cubic Sn3PbSe4 (#221), (210) face; r2SCAN+rVV10; surface energy per unit area: 0.38 J m⁻²
FeN (P42/mnm), (100) surface; r²SCAN; surface energy per unit area: 1.28 J m⁻²
triclinic Cs8CrO5N9F (#1), (100) face, no spin; r2SCAN+rVV10 (remark: perhaps lowered by a distortion); surface energy per unit area: 0.32 J m⁻²
tetragonal Cu2TlAsS4 (#121), (211) face; r2SCAN+rVV10 (remark: may be polar); surface energy per unit area: 0.26 J m⁻²
tetragonal Co2La (#141), (100) face; r²SCAN; surface energy per unit area: 1.41 J m⁻²
orthorhombic PbPd9 (#65), (110) face; r²SCAN; surface energy per unit area: 1.55 J m⁻²
Y3CuTe5 (Cm), (100) surface; r²SCAN; surface energy per unit area: 0.33 J m⁻²
orthorhombic NO2 (nitrogen dioxide) (#62), (100) face; r2SCAN+rVV10; surface energy per unit area: 0.13 J m⁻²